Task: estimate the r2SCAN+rVV10 result for ordered LaI1.5Cl1.5 in Cm, No. 8 (temperature: 300).
Answer: largest principal value of the r2SCAN BTE lattice thermal conductivity tensor at room temperature 1.25 W/(m·K), mean κ_lat at room temperature with no phonon–isotope scattering (r2SCAN phonon BTE) 0.76 W/(m·K), proportion of heat-carrying phonon scattering due to four-phonon interactions in an r2SCAN BTE calculation at room temperature 16.0 %, Λ at κ_cum/κL = 0.5 (r2SCAN phonon BTE, 300 K) 10.4 nm, κph,a (300 K, r2SCAN BTE) 0.43 W/(m·K) and r2SCAN lattice thermal conductivity κL in the b direction at room temperature from the phonon Boltzmann equation 1.25 W/(m·K)

Task: estimate the r2SCAN with independent particles and HSE06's gap, where absorption reaches 1 per μm result for wurtzite-derived Mg2SbN3 (gap: HSE06, wavelength: 775, thickness: 500).
Answer: E(α = 1 μm⁻¹) 2.81 eV

Task: estimate the an optimally tuned hybrid result for RbEr2Cu3S5 in Cmcm (remark: 4f levels left out).
Answer: computed band gap Eg 2.89 eV

Task: estimate the r2SCANh result for luzonite-type In0.25Ga0.75P in P-43m, No. 215 (remark: without LO-TO splitting).
Answer: top zone-centre optical mode 373 cm-1

Q: What does r²SCAN give for a (310) slab of pretulite (ScPO4)?
A: The surface formation energy is 0.92 J/m^2.

Q: What does r2SCAN+rVV10 give for a (11-21) slab of HgCsBr3 in P3121, No. 152?
A: The surface formation energy is 0.21 J/m^2.

Q: What does r²SCAN give for BaW2O4(PO4)2 in P21/c?
A: The density is 5.46 g/cm3, the E_compound − E_competing phases is -5 meV per atom and the E_coh per atom is 6.01 eV/atom.

Task: estimate the r²SCAN result for ZnPd7Sr2P3 in I-4m2, No. 119.
Answer: volume 17.5 Å³/atom

Task: estimate the r2SCAN+U result for V4CrLi3O8 in C2/m, No. 12.
Answer: shear elastic modulus 95 GPa and modulus of elasticity 237 GPa

Task: estimate the r2SCAN+rVV10 result for CsSbS2 in P21/c, No. 14.
Answer: shear elastic modulus 10 GPa and modulus of elasticity 25 GPa

Q: What does r²SCAN give for GdInO3 in P63cm?
A: The Λ at κ_cum/κL = 0.5 (r2SCAN phonon BTE, 300 K) is 132.7 nm, the proportion of heat-carrying phonon scattering due to four-phonon interactions in an r2SCAN BTE calculation at room temperature is 4.0 % and the r2SCAN isotope effect P = (κ_pure − κ_nat)/κ_nat on the lattice thermal conductivity at room temperature is 1.58 %.

Q: What does r²SCAN give for Sn2Pt2Ba in P4/nmm, No. 129?
A: The magnetic moment is 0.00 μB/atom.

Q: What does r2SCAN+rVV10 give for Ag6CaGe2 in P-3m1, No. 164?
A: The heat of formation is -0.10 eV/atom.

Task: estimate the r2SCAN+U result for Tc2Co2MgO8 in Imm2, No. 44.
Answer: r2SCAN+U BTE phonon MFP at 50% thermal conductivity accumulation at room temperature 118.0 nm and four-phonon scattering fraction for heat-carrying modes at room temperature from the Boltzmann transport equation with r2SCAN+U 1.8 %

Q: What does r²SCAN give for Zr5Ge4 in P41212, No. 92?
A: The shear elastic modulus is 78 GPa and the modulus of elasticity is 196 GPa.

Q: What does Meep, on r2SCAN give for GaNi3La2 in R-3m, No. 166?
A: The contrast of the reticle's dense line/space pattern is 93.5 % and the mask's best-focus shift between two pitches is 12.2 nm.

Task: estimate the r2SCAN+DMFT at 600 K with a fixed double counting result for Co3FeB4 in Pm, No. 6.
Answer: relative change in resistivity for a tenfold reduction in the assumed scattering rate 56 %

Q: What does r²SCAN give for the (100) surface of half-Heusler TiPtGe in F-43m?
A: The surface formation energy is 2.17 J/m^2.

Q: What does r2SCAN+rVV10 give for LiGe2Te3 in Pnma?
A: The computed band gap Eg is 0.00 eV.

Q: What does r2SCAN+D4 give for Y2SiI2 in R-3m?
A: The volume is 32.8 Å³/atom.

Task: estimate the r2SCAN+DMFT at 600 K with a fixed double counting result for Co23B6 in Fm-3m, No. 225.
Answer: relative change in resistivity for a tenfold reduction in the assumed scattering rate 17 % and paramagnetic DMFT electronic thermal conductivity at 600 K 20.1 W/(m·K)

Task: estimate the r2SCAN+rVV10 result for ZrGeTe4 in Cmc21, No. 36.
Answer: largest principal value of the r2SCAN BTE lattice thermal conductivity tensor at room temperature 7.41 W/(m·K)

Q: What does r2SCAN+U give for a (11-20) slab of Cr3FeMn2O8 in R-3m, No. 166?
A: The surface formation energy is 1.96 J/m^2.

Q: What does HSE give for Ga2CS in I-42d, No. 122?
A: The computed minimum direct band gap is 2.53 eV.